Task: estimate the DFT-r2SCAN result for CaGa2SiP2N2 in Fmm2, no. 42.
Answer: mean nearest-neighbour (NN) separation for phosphorus 2.249 Å

Q: What does DFT-r2SCAN give for CuGaC4P2N2 in Cmm2, no. 35?
A: The mean nearest-neighbour (NN) separation for phosphorus is 1.544 Å.